First-principles data

Zr3CeO8 (Pm-3m, No. 221) | MACE-MPA-0 (machine-learned potential) | atomic volume 12 Å³ per atom